According to PBEsol, antimony as a solute on the (110) face of Mo (Im-3m) (unreconstructed, with the step along [1-11], on the vicinal (5 4 -1) surface with terraces 11.5 Å wide, one Sb per 8.1 Å of step, with Sb as an adatom on the terrace) has a height relative to the unrelaxed terrace of 2.05 Å and a minimum Sb-Mo distance of 2.69 Å.
At the PBEsol level, aluminum as a solute on the (111) face of Rh (Fm-3m) (unreconstructed, with the B step (close-packed, with a triangular microfacet), on the vicinal (332) surface with terraces 12.3 Å wide, one Al per 8.0 Å of step, with Al in place of a top-layer Rh atom in the terrace's middle) shows a height relative to the unrelaxed terrace of 0.01 Å and a minimum Al-Rh distance of 2.66 Å.